Calculated properties

[a collision-limit estimate on ωB97M(2)//PBE0-D3(BJ)] gas-phase reaction P(CF3)Cl2 → PCl2 + CF3 (remark: not checked against measurements): log10 of an upper bound on the high-pressure rate constant in s⁻¹ (200 °C) = -10.6, log10 of an upper bound on the high-pressure rate constant in s⁻¹ (300 °C) = -5.4, log10 of an upper bound on the high-pressure rate constant in s⁻¹ (400 °C) = -1.8
[a collision-limit estimate on ωB97M(2)//PBE0-D3(BJ)] gas-phase reaction Mg(NEtMe)2 → Mg(NEtMe) + NEtMe (remark: not checked against measurements): log10 of an upper bound on the high-pressure rate constant in s⁻¹ (200 °C) = -11.6, log10 of an upper bound on the high-pressure rate constant in s⁻¹ (300 °C) = -6.1, log10 of an upper bound on the high-pressure rate constant in s⁻¹ (400 °C) = -2.2
[a collision-limit estimate on PBE0-D3(BJ)] gas-phase reaction Ti(NMe2)2(OH)2 → Ti(NMe2)2(OH) + OH (remark: not checked against measurements): log10 of an upper bound on the high-pressure rate constant in s⁻¹ (200 °C) = -31.7, log10 of an upper bound on the high-pressure rate constant in s⁻¹ (300 °C) = -23.0, log10 of an upper bound on the high-pressure rate constant in s⁻¹ (400 °C) = -16.9
[a collision-limit estimate on r2SCAN-D4//PBE0-D3(BJ)] gas-phase reaction W(NtBu)2(NMe2)2 → W(NtBu)2(NMe2) + NMe2 (remark: not checked against measurements): log10 of an upper bound on the high-pressure rate constant in s⁻¹ (200 °C) = -16.7, log10 of an upper bound on the high-pressure rate constant in s⁻¹ (300 °C) = -10.2, log10 of an upper bound on the high-pressure rate constant in s⁻¹ (400 °C) = -5.7
[a collision-limit estimate on PBE0-D3(BJ)] the gas-phase reaction InFCl2 → InCl2 + F (remark: not checked against measurements): log10 of an upper bound on the high-pressure rate constant in s⁻¹ (200 °C) = -29.4, log10 of an upper bound on the high-pressure rate constant in s⁻¹ (300 °C) = -21.3, log10 of an upper bound on the high-pressure rate constant in s⁻¹ (400 °C) = -15.6
[a collision-limit estimate on r2SCAN-D4//PBE0-D3(BJ)] the gas-phase reaction Ir(dmap)3 → Ir(dmap)2 + dmap, dmap: 1-dimethylamino-2-propoxo (remark: not checked against measurements; the functionals disagree widely): log10 of an upper bound on the high-pressure rate constant in s⁻¹ (200 °C) = 2.7, log10 of an upper bound on the high-pressure rate constant in s⁻¹ (300 °C) = 6.2, log10 of an upper bound on the high-pressure rate constant in s⁻¹ (400 °C) = 8.7
[a collision-limit estimate on ωB97M-V//PBE0-D3(BJ)] the gas-phase reaction RhCp(CO)(N2) → RhCp(N2) + CO (remark: not checked against measurements): log10 of an upper bound on the high-pressure rate constant in s⁻¹ (200 °C) = -3.0, log10 of an upper bound on the high-pressure rate constant in s⁻¹ (300 °C) = 0.8, log10 of an upper bound on the high-pressure rate constant in s⁻¹ (400 °C) = 3.4
[a collision-limit estimate on CCSD(T)//PBE0-D3(BJ)] gas-phase reaction BiMe2(OH) → BiMe2 + OH (remark: not checked against measurements): log10 of an upper bound on the high-pressure rate constant in s⁻¹ (200 °C) = -16.2, log10 of an upper bound on the high-pressure rate constant in s⁻¹ (300 °C) = -10.3, log10 of an upper bound on the high-pressure rate constant in s⁻¹ (400 °C) = -6.2